DFT results

H₂S on fluorinated wurtzite ZnO(0001) (5.6 bridging F/nm²), coverage 0.92 per nm², reacted: split into SH (on Zn) and H (on F), 1 S-H bond opened by r2SCAN+rVV10 (remark: not checked against measurements; the slab has an unscreened polarization field; other products may be lower) => reactive chemisorption energy, gas-phase reference (negative = exothermic) -1.06 eV
GaN(101̄0) surface without adsorbates, reaction C3H8(g) → CH(CH3)2* + H* (dissociative adsorption; CH(CH3)2 goes to the Ga atom and H to the N atom) at two bonded surface atoms (bare Ga and bare N), A = 1.32 nm² per surface cell by r2SCAN+rVV10 (remark: not checked against measurements) => reactant adsorption energy (negative if bound) -0.54 eV, ΔE_rxn from the separated reactants to the product -1.76 eV
gaseous Zn(O2CH), name: (formato)zinc by B2GP-PLYP-D3(BJ)//ωB97X-D3(BJ) (remark: not checked against measurements) => VIE 8.49 eV, adiabatic ionization energy 8.29 eV, electron affinity at the fixed neutral geometry 1.43 eV, adiabatic electron affinity (AEA) for forming the rearranged anion 1.94 eV, vertical detachment energy of the rearranged anion 2.62 eV
intermetallic BaPt₅ (P6/mmm), r2SCAN-optimized geometry by r2SCAN+SOC => ρλ along the a axis at constant λ 20.0 ×10⁻¹⁶ Ω m², product of bulk resistivity and electron mean free path for current along c, with constant mean free path 12.8 ×10⁻¹⁶ Ω m², ρλ product (constant mean free path, from the direction-averaged conductivity) 16.8 ×10⁻¹⁶ Ω m²
gas-phase dissociative ionization e⁻ + n-C6H14 → nPr⁺ (rearranged) + nPr + 2 e⁻, parent molecule: hexane by r2SCAN-D4//ωB97X-D3(BJ) => thermochemical onset at 0 K 10.57 eV
formation of adsorbed carbon and boron atoms from BC adsorbed on Rh(111) by RPBE//rev-vdW-DF2 (remark: not checked against measurements) => Δ_rE for separately adsorbed species -0.20 eV
AlEt3 adsorbed on bare RuAl(110), not dissociated, surface concentration 1.00E14 cm-2 by r2SCAN+rVV10 => surface distortion energy 0.32 eV, deformation energy of the adsorbate 1.58 eV, ΔE_int of the deformed adsorbate and slab -4.63 eV, E_c^nl contribution to E_ads -0.76 eV
gaseous Pd(hfac)2, name: bis(hexafluoroacetylacetonato)palladium by PBE0-D3(BJ)//ωB97X-D3(BJ) (remark: not checked against measurements; an electronic state is unsure) => electron affinity at the fixed neutral geometry 1.93 eV